[DFT (PBEsol)] As₂LuNi₄ in #136, (001) face, 5.6 Å thick film: mean density of states in a window of roughly ±0.2 eV centred on EF = 0.981 states/eV per atom
[r2SCAN meta-GGA] Si5CGe4 in Imm2, (100) surface, 7.5 Å film (remark: doubtful: it includes the strain energy of another functional's geometry): surface formation energy = 1.20 J/m²
[PBEsol+D3] BiSbTe₃ in #10, 2D form, layer count 2: IP = 4.83 eV
[DFT-LDA] Ge₆Si in #1, Al_Ge defect (site 1 of 12), 1 out of 24 (remark: doubtful): substitution energy E_sub = 0.41 eV
[DFT (PBEsol)] Si₄TaTi in #22, (110) face, 6.2 Å thick film: work function Φ = 4.28 eV
[DFT (PBEsol)] TiMo in Cmmm, (100) surface, 7.8 Å film: mean density of states in a window of roughly ±0.2 eV centred on EF = 1.217 states/eV per atom
[PET-OMat-S (machine-learned potential)] Co₂Ge₂Ni in #156: wavenumber of the lowest-lying optical phonon at the Brillouin zone centre (negative if imaginary) = 92.95 1/cm
[DFT (PBEsol)] gold(III) oxide in #43, (010) face, 9.6 Å thick film: surface formation energy = 1.32 J/m²
[DFT (PBEsol)] ordered CdS₀.₅Te₀.₅ in #160, V_Cd⁰ defect (next to 1 S and 3 Te), 28 atoms/cell (remark: doubtful): M_tot per cell = 0.500 μB, largest local spin magnetic moment μ_spin = 0.055 μB
[DFT (PBE)] BFeNi, (010)-oriented slab, thickness ≈ 8 Å, indexed as {100} in the underlying tetragonal cell, Pd substituted for the outermost Fe: mean density of states in a window of roughly ±0.2 eV centred on EF = 0.677 states/eV per atom, spin polarization near the Fermi level = -27.68 %, largest local spin magnetic moment μ_spin = 1.794 μB
[DFT (PBEsol)] orthorhombic nickel germanide in #62, (010) face, 5.2 Å thick film: mean density of states in a window of roughly ±0.2 eV centred on EF = 0.493 states/eV per atom
[SCAN] rock-salt SrS in Fm-3m, (110) surface, 4.2 Å film (remark: doubtful: it includes the strain energy of another functional's geometry): surface formation energy = 0.79 J/m²
[HSE06 hybrid DFT] Hf2S3Se in Cm, sheet, 2 layers: electron affinity (EA) = 4.94 eV
[HSE06@PBE] ordered In₀.₅Ga₀.₅Se in #186, 2D form, layer number N = 1 (remark: doubtful): IP = 6.51 eV
[rigid-ion Morse (force field)] rock-salt manganese(II) oxide in #225, (110) face, 6.3 Å thick film (remark: not the ground state): surface formation energy = 1.72 J/m²
[DFT (PBE)] BiMnSbTe₄, Sn_Sb defect in a sheet, 1 out of 4 (remark: doubtful): work function Φ = 4.46 eV